optB88-vdW//r2SCAN+rVV10 gives the reaction [C5H7O2]* + MoO2Cl2 → Cl* + [C5H7O2]MoO2Cl* at a full inhibitor layer of acetylacetone (enol) (bound by Hacac + OH* → C5H7O2* + H2O; 0.7 per nm²) on model SiOCH: methylated a-SiO$_{2}$, 2.8 Si-CH$_{3}$ nm⁻², 1.4 OH nm⁻² (1.45 nm² cell) (remark: not checked against measurements; from a constrained structure, not a true saddle; one patch of a glass that a learned potential made; the slab may have a lower form) a transition-state energy (relative to the separated reactants) of 1.50 eV and an activation barrier (from the adsorbed state) of 2.12 eV.